- Ti₂ZnN MAX phase(101̄0): DFT (r2SCAN) work function 3.52 eV
- TiSb₂ (titanium diantimonide) in I4/mcm, No. 140, (312) slab: DFT (r2SCAN) work function 4.54 eV
- Ni₃Si (trinickel silicide) in Pm3̄m, No. 221, (111) slab, without spin polarization: r2SCAN+rVV10 work function 5.17 eV
- LaZnGe₂(010) in P2₁/m, No. 11: DFT (r2SCAN) work function 3.69 eV
- Ag₈In(211) in I4/mmm, No. 139: DFT (r2SCAN) work function 4.13 eV
- La3In4Ge in I4/mcm, (101) surface: r2SCAN+rVV10 work function 3.59 eV
- YZr in Pbcm, (100) surface: DFT-PBEsol work function 2.78 eV
- YAl2Ge2 in P-3m1, (10-13) surface: DFT (r2SCAN) work function 4.11 eV
- Y₂Hf₃N₄(101̄4) in P3̄m1, No. 164: DFT (r2SCAN) work function 2.26 eV
- CaSc4Au5 in P4/mmm, (001) surface: DFT (r2SCAN) work function 2.46 eV
- orthorhombic CaNbO₃(120): DFT-PBEsol work function 2.93 eV
- ZrNb₂C₂(011̄5) in R3̄m, No. 166: DFT (r2SCAN) work function 4.02 eV
- Li₂SrAl₂Sn₂(101̄7) in R3̄m, No. 166: DFT (r2SCAN) work function 3.99 eV
- SrPdIn₄(112) in Cmcm, No. 63: DFT (r2SCAN) work function 3.76 eV
- NiAl₂(331) in Fm3̄m, No. 225, without spin polarization: DFT (r2SCAN) work function 4.45 eV
- Tm₂CdIn₅(201) in Pbam, No. 55: DFT (r2SCAN) work function 4.01 eV